DFT results

## monoclinic zirconium dioxide [P2$_{1}$/c], (Y$_\text{Zr}$ + Ti$_\text{Zr}$) complex, charge 0, spin 1/2, about C1 symmetry, nucleus: Ti with 6 O at 1.85 to 2.14 Å, part of the defect, 2.85 Å from the atom with the most spin
PBEsol on HSE06 geometries results
remark: transition-metal guests' couplings missed their lab check; a lower, rearranged state exists
isotropic ⁴⁷Ti hyperfine coupling a: 0.45 MHz
axial ⁴⁷Ti hyperfine coupling b (A∥ = a + 2b): 0.11 MHz